Q: What does hybrid DFT (HSE06) give for an O vacancy with added H near the interface of amorphous Hf0.5Zr0.5O2 on amorphous SiO2 (0.3 Å into the amorphous Hf0.5Zr0.5O2 from interface 1) (remark: one site in one model; this method missed its lab check)?
A: The isotropic Zr-91 hyperfine coupling of the atom with the most spin (charge state 0) is 96.6 MHz.

Task: estimate the hybrid DFT (HSE06) result for a V_O–Cl pair near the orthorhombic Hf$_{0.5}$Zr$_{0.5}$O$_2$(100)/amorphous Al$_2$O$_3$ heterointerface (0.0 Å into the amorphous Al2O3 from interface 1) (remark: one site in one model; this method missed its lab check).
Answer: isotropic Zr-91 hyperfine coupling of the atom with the most spin (charge state -2) 51.6 MHz